Calculations on Pm-3m YbHg(100) on I41/a SrMoO4(001) with r2SCAN+rVV10 (remark: this method failed a lab check: work of separation) yield a work of separation W_sep of 1.55 J/m².
Calculations on AgInSe2(110) on a TiS3(001) substrate with r2SCAN+rVV10 yield a work of separation W_sep of 0.23 J/m², a shortest interfacial contact distance of 3.38 Å and an interface dipole barrier of 0.03 eV.
Calculations on ZrN(100) on a Cu2SiSe3(010) substrate with r2SCAN+rVV10 (remark: this method failed a lab check: work of separation) yield a work of separation W_sep of 1.56 J/m².
With r2SCAN+rVV10, we obtain for Cu3Au(100) on a Ca3BN3(110) substrate (remark: this method failed a lab check: work of separation) a work of separation W_sep of 1.49 J/m².
Calculations on P21/m Ta2Se3(10-1) on R-3m Bi(01-12) with r2SCAN+rVV10 yield a work of separation W_sep of 0.48 J/m², a shortest interfacial contact distance of 3.26 Å and a work function of Ta2Se3 minus that of Bi of 0.61 eV.
Calculations on HfS2(0001) on a LiO(0001) substrate with r2SCAN+rVV10 yield a work of separation W_sep of 0.49 J/m², a shortest interfacial contact distance of 2.72 Å and an interface dipole barrier of 2.29 eV.
Calculations on the Os(0001)/NiGe(011) interface with r2SCAN+rVV10 yield a work of separation W_sep of 3.02 J/m², a work of adhesion (capped at twice the metal surface energy) of 3.02 J/m², a Young–Dupré contact angle of 100 deg and a metal–substrate distance of 2.04 Å.
Calculations on Al3Sc(111) on Pt2Si(101) (ThH2 structure) with r2SCAN+rVV10 (remark: this method failed its lab check) yield a work of separation W_sep of 3.06 J/m², a work of adhesion (capped at twice the metal surface energy) of 3.00 J/m² and a Young–Dupré contact angle of 0 deg.
Calculations on InS(010) on a KPrTe2(0001) substrate with r2SCAN+rVV10 yield a work of separation W_sep of 0.29 J/m², a shortest interfacial contact distance of 3.25 Å and an interface dipole barrier of 2.48 eV.
Calculations on P-3m1 Ge2Sb2Te5(0001) on Fdd2 Ag2O3(110) with r2SCAN+rVV10 yield a work of separation W_sep of 1.98 J/m², a shortest interfacial contact distance of 1.85 Å and an interface dipole barrier of -1.97 eV.
Calculations on the W(110)/MgTiO3(10−14) interface with r2SCAN+rVV10 (remark: this method failed a lab check: a work of adhesion's change between two substrates) yield a work of separation W_sep of 1.54 J/m², a work of adhesion (capped at twice the metal surface energy) of 1.54 J/m² and a Young–Dupré contact angle of 127 deg.
With r2SCAN+rVV10, we obtain for ferroelectric orthorhombic ZrO2(110) on a Lu2WO6(001) substrate a work of separation W_sep of 3.56 J/m², a shortest interfacial contact distance of 1.90 Å and an interface dipole barrier of -0.14 eV.
Calculations on AlGaAs2(100) [zincblende (110)] on a HfS2(0001) substrate with r2SCAN+rVV10 yield a work of separation W_sep of 0.22 J/m², a shortest interfacial contact distance of 3.26 Å and an interface dipole barrier of -0.19 eV.
With r2SCAN+rVV10, we obtain for SrSiO3(10-1) on a hexagonal CdS(11-20) substrate a work of separation W_sep of 0.60 J/m², a shortest interfacial contact distance of 2.20 Å and an interface dipole barrier of -0.86 eV.
With r2SCAN+rVV10, we obtain for AlB2-type YSi2(10-11) on an YInO3(11-20) substrate (remark: this method failed a lab check: work of separation) a work of separation W_sep of 1.09 J/m².
With r2SCAN+rVV10, we obtain for Pm-3m CuAu3(110) on F-43m GaN(110) (remark: this method failed a lab check: work of separation) a work of separation W_sep of 1.88 J/m².
With r2SCAN+rVV10, we obtain for the TiN(001)/ε-TaN-structured TaN(10−11) interface a work of separation W_sep of 2.57 J/m², a work of adhesion (capped at twice the metal surface energy) of 2.57 J/m², a Young–Dupré contact angle of 64 deg and a metal–substrate distance of 1.77 Å.
With r2SCAN+rVV10, we obtain for CaF2(111) on a BaMg2As2(0001) substrate a work of separation W_sep of 0.55 J/m², a shortest interfacial contact distance of 1.94 Å and an interface dipole barrier of -0.48 eV.
With r2SCAN+rVV10, we obtain for P21/m Zn3Mo2O9(001) on I41/a CaWO4(001) a work of separation W_sep of 1.07 J/m², a shortest interfacial contact distance of 2.13 Å and an interface dipole barrier of -0.14 eV.
Calculations on Cmc21 Ge2ON2(110) on C2/m As2Te3(001) with r2SCAN+rVV10 yield a work of separation W_sep of 0.69 J/m², a shortest interfacial contact distance of 1.85 Å and an interface dipole barrier of 1.13 eV.
Calculations on P4/nmm Ba2OTe(001) on Pbam Bi2Al4O9(001) with r2SCAN+rVV10 yield a work of separation W_sep of 0.34 J/m², a shortest interfacial contact distance of 2.78 Å and an interface dipole barrier of 0.00 eV.
Calculations on R-3m KLaO2(10-14) on F-43m TaRuSb(110) with r2SCAN+rVV10 yield a work of separation W_sep of 1.14 J/m², a shortest interfacial contact distance of 1.89 Å and an interface dipole barrier of -2.42 eV.
With r2SCAN+rVV10, we obtain for Rh(100) on a Ca4Al6O13(100) substrate (remark: this method failed a lab check: work of separation) a work of separation W_sep of 0.88 J/m².
With r2SCAN+rVV10, we obtain for HgCdTe2(100) [zincblende (110)] on a BaAu2O4(112) substrate a work of separation W_sep of 1.47 J/m², a shortest interfacial contact distance of 1.99 Å and an interface dipole barrier of -0.51 eV.
With r2SCAN+rVV10, we obtain for NiSb2(010) on a TiGa3(112) substrate a work of separation W_sep of 1.57 J/m², a shortest interfacial contact distance of 2.61 Å and a work function of NiSb2 minus that of TiGa3 of 0.55 eV.
With r2SCAN+rVV10, we obtain for Ga(001) on a Nb3Si2(111) substrate a work of separation W_sep of 3.04 J/m², a shortest interfacial contact distance of 2.57 Å and a work function of Ga minus that of Nb3Si2 of 0.15 eV.
Calculations on LiZn(100) on a Na2HgO2(001) substrate with r2SCAN+rVV10 (remark: this method failed a lab check: work of separation) yield a work of separation W_sep of 0.59 J/m².
Calculations on PtSi(101) on a SnS(100) substrate with r2SCAN+rVV10 (remark: this method failed a lab check: work of separation) yield a work of separation W_sep of 0.97 J/m².
Calculations on TiSi2(021) [Cmcm] on a cubic ZnS(110) substrate with r2SCAN+rVV10 (remark: this method failed a lab check: work of separation) yield a work of separation W_sep of 0.83 J/m².
Calculations on NbB2(0001) on a Rh2P(110) substrate with r2SCAN+rVV10 yield a work of separation W_sep of 4.55 J/m², a shortest interfacial contact distance of 2.44 Å and a work function of NbB2 minus that of Rh2P of -0.32 eV.
With r2SCAN+rVV10, we obtain for BAs(110) on a Lu2Ti2O7(110) substrate a work of separation W_sep of 1.09 J/m², a shortest interfacial contact distance of 1.46 Å and an interface dipole barrier of 1.91 eV.
With r2SCAN+rVV10, we obtain for P-3m1 Ho2O2Se(0001) on C2/m MnPS3(001) a work of separation W_sep of 0.32 J/m², a shortest interfacial contact distance of 3.04 Å and an interface dipole barrier of 0.21 eV.